First-principles data

formula  symmetry  method  net magnetization [μ_B/atom]
SnKCl3  P213  r²SCAN+rVV10  0.00
α-PtZr  -  DFT (PBE)  0.00
CuLi5Se3  Imm2  HSE06 hybrid DFT  0.00
CeB2S  P4/mmm  DFT (PBE)  0.24